Simulation summary

formula & space group & system & theory & remark & result \\
\hline
gaseous silylene (SiH2) & - & Si atom (bonded to 2 H), isolated molecule & r²SCAN+rVV10 & - & bond length Si-H 1.52 Å \\
SiI$_3$* dissociation to SiI$_2$* + I* over Si-terminated TiSi(210) (lattice constants b < c < a) & - & - & rev-vdW-DF2 & further bonds break past the saddle & Si-I distance in the transition state (breaking bond) 3.28 Å; magnitude of the transition state's imaginary frequency (rigid slab) 19 cm-1; net Bader charge on the adsorbate in the transition state -0.78 e; zero-point correction to the forward barrier 0.00 eV \\
LaF$_3$ (0001) & - & ligand transfer F* + TiCl4 → Cl* + TiFCl3, which hands Cl to a top La atom (originally bonded to 9 F), 1.33 nm² cell & r²SCAN+rVV10 & - & zero-point correction to the adsorption energy before reaction 0.03 eV \\
breakdown of Mo(CO)₄ already adsorbed on molybdenum (321) into Mo(CO)₃* and CO* & - & - & optB88-vdW//rev-vdW-DF2 & the same calculation in rev-vdW-DF2 missed its lab check & activation barrier from the adsorbed reactant 0.56 eV \\
α-quartz SiO2 & P3221 & Ga on Si's site next to interstitial H, charge +1, spin 1/2, about C1 symmetry, nucleus: O with 2 Si at 1.59 to 1.64 Å, 2.53 Å from the atom with the most spin & DD-PBE0 on HSE06 geometries & HSE06, which gave the structure, may spread the hole too far & isotropic ¹⁷O hyperfine coupling a -13.3 MHz; axial ¹⁷O hyperfine coupling b (A∥ = a + 2b) -9.02 MHz; quadrupole coupling eQVzz/h of ¹⁷O -5.20 MHz; net spin on the atom (in its Voronoi cell) 0.045 electrons \\
a-InGaZnO$_4$ & - & O atom (of a hydroxyl; neighbours Zn at 1.94 Å (which has 4 O), In at 2.15 Å (5 O), In at 2.30 Å (5 O); H at 1.016 Å; 1.02 Å from the defect) at interstitial H (charge +1; as a hydroxyl; nearest metals In at 2.5 Å, Ga at 2.5 Å, Zn at 2.5 Å, In at 2.5 Å and In at 3.0 Å) & HSE06 on r²SCAN geometries & such values missed their lab check; a learned potential made the glass; the sign means little, as η is near 1 & quadrupole coupling C_Q of ¹⁷O 3.76 MHz; field-gradient asymmetry η 0.94 \\
AlN & #186 & As_N at the (0001) I1 stacking fault, charge 0 & PBEsol on r²SCAN geometries & not checked against measurements & segregation energy (on the site nearest the fault plane, negative if bound) -0.236 eV \\
freestanding (001)-oriented nonpolar Pbcn Hf$_{0.5}$Zr$_{0.5}$O$_2$ thin film with a thickness of 8 cation layers & - & indexed on a 5.0 × 5.7 × 5.2 Å cell, Hf and Zr in alternate planes, bare & r²SCAN+rVV10 & not checked against measurements & effective coordination number in cation layer 1 (counted from the surface, mean of both faces) 4.6; effective coordination number in cation layer 2 (counted from the surface, mean of both faces) 5.9; effective coordination number in cation layer 3 (counted from the surface, mean of both faces) 5.8; effective coordination number in cation layer 4 (counted from the surface, mean of both faces) 5.8 \\
Al$_{0.67}$Sc$_{0.33}$N (wurtzite), Ga content 16.7% of cation sites & - & (0001) film at +3% biaxial strain, one quasi-random Al24Sc16Ga8N48 cell, uniform polarization reversal through the layered hexagonal structure & DFT-LDA & the same calculation in r2SCAN+rVV10 missed its lab check; real films switch at far lower fields & intrinsic coercive field from the path's steepest slope (forward) 9.5 MV/cm; intrinsic coercive field from the path's steepest slope (backward) 9.2 MV/cm \\
the reaction Me-amd* → CH3NC(CH3)NCH2* + H* on Ni(111) & - & Me-amd: N,N'-dimethylacetamidinate & RPBE//rev-vdW-DF2 & - & activation barrier from the adsorbed reactant 0.69 eV \\
dangling bond of N3≡Ga• type near the SiO$_2$ interface with both polar faces of Al$_{0.25}$Ga$_{0.75}$N & - & 0.6 Å into the Al0.25Ga0.75N from interface 1, the metal face, (0001), of Al0.25Ga0.75N against SiO2, total charge 0, reaction: Ga• + HCl → Ga-Cl + H & r2SCAN meta-GGA & one path at one site in one model; the released atom ends up bonded, not free; an end point may not be fully relaxed; may include a change elsewhere in the stack; more than one step, with one saddle converged; not checked against measurements & reverse barrier 0.90 eV \\
reaction Al(CH3CH(CH2)CH3)* + H* → Al* + CH3CH(CH3)CH3* on Al-terminated RuAl(100) & - & - & rev-vdW-DF2 & - & Al-C distance in the transition state (breaking bond) 2.40 Å; C-H distance in the transition state (forming bond) 1.53 Å; magnitude of the transition state's imaginary frequency (rigid slab) 1339 cm-1; net Bader charge on the adsorbate in the transition state -0.65 e; zero-point correction to the forward barrier -0.01 eV \\
amorphous In-Ga-Zn-O (In:Ga:Zn = 3:1:2) & - & In atom (bonded to 6 O at 2.14 to 2.31 Å), defect-free, quenched sample 1 & r2SCAN meta-GGA & such values missed their lab check, which had only other elements; a learned potential made the glass & quadrupole coupling C_Q of ¹¹⁵In 141 MHz; field-gradient asymmetry η 0.37 \\
amorphous TiO2 & - & reaction Ti-O + H2O → Ti-OH + H-O of one molecule with one Ti-O bond, at one 2.02 Å bond picked as typical, with the attacked Ti bonded to 6 O, and the leaving O to 3 Ti at angles of 101° and 138° to the bond, at the transition state & r²SCAN+rVV10 & a learned potential made the glass; other bonds change too; the attacked bond doesn't fully break; a higher saddle may lie on the way & Bader charge of the attacked Ti 2.30 e; Bader charge of the leaving O -1.20 e; Bader charge of the molecule's O -1.30 e; Bader charge of the transferred H 0.63 e \\
a-Al$_2$O$_3$ with 7.2 F/nm² & - & ligand transfer F* + SiCl2(CH3)2 → Cl* + SiFCl(CH3)2, which hands Cl to a top Al atom (originally bonded to 2 O and 2 F), 1.11 nm² cell & transition-state theory on rev-vdW-DF2//r²SCAN+rVV10 & r2SCAN+rVV10 missed its lab check on barriers; one patch of a glass that a learned potential made; the barrier may be largely the molecule's release from another site; the surface is metastable, as it has a lower form & log10 of the rate of crossing the barrier in s⁻¹ (from the gas at 1 Torr, per free site, 150 °C) -2.2; log10 of the rate of crossing the barrier in s⁻¹ (from the gas at 1 Torr, per free site, 250 °C) -1.8; log10 of the rate of crossing the barrier in s⁻¹ (from the gas at 1 Torr, per free site, 350 °C) -1.5; log10 of the rate constant of crossing the barrier in s⁻¹ (from the adsorbed state, 150 °C) 2.4; log10 of the rate constant of crossing the barrier in s⁻¹ (from the adsorbed state, 250 °C) 4.2; log10 of the rate constant of crossing the barrier in s⁻¹ (from the adsorbed state, 350 °C) 5.4 \\
In vacancy with added H near the amorphous HfO$_2$/amorphous In$_3$GaZn$_2$O$_8$ interface & - & 3.2 Å into the amorphous In3GaZn2O8 from interface 1 & r2SCAN meta-GGA & one site in one model; includes a wider rearrangement of the stack; not checked against measurements & binding energy (positive if bound) relative to a free H atom (charge +1 before and after) 4.25 eV; binding energy (positive if bound) relative to a free H atom (charge 0 before and after) 4.71 eV; binding energy (positive if bound) relative to a free H atom (Fermi level at the VBM of amorphous In3GaZn2O8) 4.51 eV \\
a single Co adatom on one layer of pseudomorphic Nb on Ta(110) & - & - & r²SCAN+rVV10 & this method missed its lab check on metal adatoms; functionals disagree on its spin; the added element's arrangement is assumed & adsorption energy from the free atom (negative if bound) -4.094 eV \\
t-Hf$_{0.5}$Zr$_{0.5}$O$_2$:Ga (P42/nmc) with 6.25% Ga on the cation sublattice and 1.56% charge-compensating V_O on the O sublattice & - & clamped to the polar phase's (111) plane at +3% biaxial strain, in its own lowest orientation, one quasi-random Hf15Zr15Ga2O63 cell & r²SCAN+rVV10 & the tetragonal cell is distorted, and is tetragonal only on average & density 7.918 g/cm³; effective polar phonon frequency 210 cm-1 \\
gas-phase dissociative electron attachment e⁻ + BH(NMe2)2 → BH(NMe2) + NMe2⁻ & - & - & ωB97M-V//ωB97X-D3(BJ) & not checked against measurements & thermochemical threshold energy at 0 K 4.39 eV \\
monoclinic Hf$_{0.5}$Zr$_{0.5}$O$_2$, space group P21/c, with Lu on 3.12% and Ta on 3.12% of cation sites & - & stress-free, one quasi-random Hf15Zr15LuTaO64 cell & r²SCAN+rVV10 & - & monoclinic angle 99.2 degrees; volume per cation site 34.63 Å³ \\
CoSi$_2$ & #225 & fluorite-type structure, under a constant hydrostatic pressure of 4 GPa, in shear on (001) along [110], other stresses relaxed, stress and strain counted from the hydrostatic state & DFT (PBEsol) & not checked against measurements; in r2SCAN an instability sets in before the peak & ideal shear strength (first peak of the true stress) 26.5 GPa; engineering shear strain at the peak stress 35 % \\
amorphous In-Ga-Zn oxide (In:Ga:Zn = 1:1:2) & - & O atom (bonded to 1 In and 2 Zn; to 2 In and 2 Zn without the defect; 3.20 Å from the defect) at an O vacancy (charge 0; the missing O was bonded to 1 In and 2 Zn; nearest metals In at 1.8 Å, Zn at 1.8 Å, Zn at 2.2 Å, Zn at 2.8 Å and In at 3.4 Å) & r2SCAN meta-GGA & such values missed their lab check; a learned potential made the glass & quadrupole coupling C_Q of ¹⁷O -3.04 MHz; field-gradient asymmetry η 0.64 \\
bond scission of adsorbed CH$_3$N(C)CH$_3$ that gives CH$_3$N(C)CH$_2$* and H* on tungsten (110) & - & - & RPBE//rev-vdW-DF2 & - & activation barrier from the adsorbed reactant 0.79 eV \\
Zn/Ti co-substituted wurtzite Al$_{0.67}$Sc$_{0.33}$N with cation-site fractions of 8.33% Zn and 8.33% Ti & - & stress-free, one quasi-random Al24Sc16Ti4Zn4N48 cell & DFT-LDA & the same calculation in r2SCAN+rVV10 missed its lab check & optical permittivity perpendicular to c 6.01; optical permittivity along c 6.51 \\
a shorted capacitor of polar (Pca21) Hf0.5Zr0.5O2 (111) between Rh(111) electrodes & - & 6 cation planes thick, ordered alloy, fcc Rh strained to fit the film, abrupt single-domain model, polarization counted from cubic fluorite & TASK on r²SCAN+rVV10 geometries & the same calculation in HSE06 missed its lab check & electron barrier (interface that the polarization points away from) 2.45 eV; electron barrier (interface that the polarization points toward) 2.56 eV; hole barrier (interface that the polarization points away from) 2.87 eV; hole barrier (interface that the polarization points toward) 2.76 eV \\
silicon on the Al sublattice at the Σ3 (112)[1-10] symmetric tilt grain boundary in NiAl with the CsCl structure & - & 1.24 solute atoms per nm² & r2SCAN meta-GGA & not checked against measurements & segregation energy from the same sort of site in bulk NiAl (negative if bound) (most stable site) -0.09 eV \\
a-In$_2$O$_3$ & - & In atom (bonded to 7 O at 2.19 to 2.42 Å), defect-free, quenched sample 4 & LAK on r²SCAN geometries & such values missed their lab check, which had only other elements; a learned potential made the glass; the sign means little, as η is near 1 & quadrupole coupling C_Q of ¹¹⁵In 146 MHz \\
silicon-rich hydrogenated amorphous silicon nitride (SiN:H) with 13% H (modelled as Si52N56H16) & - & reaction Si-Si + HF → Si-F + H-Si of one molecule with one Si-Si bond, at one 2.56 Å bond picked for a low transition state, with the attacked Si bonded to 1 H, 2 N and 1 Si, and the leaving Si to 1 N and 3 Si at angles of 89°, 118° and 126° to the bond & r²SCAN on r²SCAN+rVV10 geometries & not checked against measurements; the glass is a bond-switching model & energy of the molecule beside the bond before it reacts (relative to the free gas and the empty glass) -0.58 eV \\
CaCu$_4$In & #216 & - & r²SCAN+SOC & not checked against measurements & electron-phonon coupling constant λ 0.351; transport electron-phonon coupling constant λ_tr 0.348; logarithmic average phonon energy ω_log 14.2 meV \\
gaseous MgHCl & - & name: chlorohydridomagnesium & B2GP-PLYP-D3(BJ)//ωB97X-D3(BJ) & not checked against measurements & vertical ionization energy 10.78 eV; adiabatic ionization energy 10.30 eV; adiabatic electron affinity 0.50 eV; anion vertical detachment energy 1.15 eV \\
gaseous CuC10H22N3, the monomer of Cu2(C10H22N3)2 (C10H22N3 has SMILES CC(C)N=C([N-]C(C)C)NC(C)C) & - & from the crystal with space group C2/c, 2 formula units per primitive cell & rev-vdW-DF2 & - & dipole moment 1.36 D \\
the gas-phase oxidative addition Ni(CO)3 + SiH2Cl2 → Ni(SiH2Cl)Cl(CO)3 & - & - & transition-state theory with Eckart tunneling on ωB97M-V//ωB97X-D3(BJ) & this method missed its lab check on rates; may be far slower at low pressure & log10 of the reaction probability per collision (100 °C, high-pressure limit) -20.3; log10 of the reaction probability per collision (200 °C, high-pressure limit) -17.2; log10 of the reaction probability per collision (300 °C, high-pressure limit) -15.2; log10 of the reaction probability per collision (400 °C, high-pressure limit) -13.7 \\